Computed values

Compound & Functional & Specific interfacial energy [J/m²] \\
\hline
Cd/ZnTe(110) metal-semiconductor junction & r2SCAN & 0.15 \\
NiB/AlN(0001) metal-semiconductor junction & r2SCAN & 1.93 \\
LuSi/Si(110) metal-semiconductor junction, with Ag segregation & r2SCAN & 0.87 \\
Pd2As/Ge(110) metal-semiconductor junction & r2SCAN & 0.27 \\
Ni2Si/Si(100) metal-semiconductor junction, with Au segregation & r2SCAN & 1.23 \\
Nb/H-terminated diamond(100) metal-semiconductor junction & r2SCAN & 2.54 \\
Zr5Si3/Si(100) metal-semiconductor junction, with Te segregation & r2SCAN & 0.91 \\
ScIr2/4H-SiC(0001) metal-semiconductor junction & r2SCAN & 0.76 \\
Ru/AlSb(001) metal-semiconductor junction & r2SCAN & 1.10 \\
ScH2/β-Ga2O3(001) metal-semiconductor junction & r2SCAN & -3.08 \\
IrSn2 on Si(110) & r2SCAN & 0.67 \\
Pd2Ga/ZnO(10-10) metal-semiconductor junction & r2SCAN & 1.27 \\
Pd2Si/AlN(0001) metal-semiconductor junction & r2SCAN & 2.21 \\
RhGa/ZnTe(001) metal-semiconductor junction & r2SCAN & 0.97 \\
PdCoO2/diamond(111) metal-semiconductor junction & r2SCAN & 2.71 \\
WSi2 on Ga2AsP(110) & r2SCAN & 1.90 \\
Y3Si5 on Si(111), with segregated Pt & r2SCAN & -0.50 \\
LaPd3/4H-SiC(000-1) metal-semiconductor junction & r2SCAN & 1.01 \\
Rh2Si/Si(100) metal-semiconductor junction, with Y segregation & r2SCAN & -0.06 \\
Ti2AlC/α-Ga2O3(0001) metal-semiconductor junction & r2SCAN & -4.17 \\
TiGa3/3C-SiC(110) metal-semiconductor junction & r2SCAN & 2.27 \\
WN/Si(110) metal-semiconductor junction & r2SCAN & -1.43 \\
Ru2Si/H-terminated diamond(110) metal-semiconductor junction & r2SCAN & 0.84 \\
Pd2Si/ZnTe(110) metal-semiconductor junction & r2SCAN & 0.82 \\
VPt2/InGaP2(110) metal-semiconductor junction & r2SCAN & 0.67 \\
PtGa2/Si(100) metal-semiconductor junction & r2SCAN & 0.76 \\
RhGa on AlSb(001) & r2SCAN & 0.36 \\
Ni3Ge/O-terminated diamond(110) metal-semiconductor junction & r2SCAN & 1.76 \\
Er3Si5 on Si(111), with segregated Ag & r2SCAN & 0.70 \\
GdSi2/Si(110) metal-semiconductor junction, with Se segregation & r2SCAN & 0.17 \\
Y3Si5/Si(100) metal-semiconductor junction, with N segregation & r2SCAN & 0.59 \\
VPd2/3C-SiC(110) metal-semiconductor junction & r2SCAN & 1.36 \\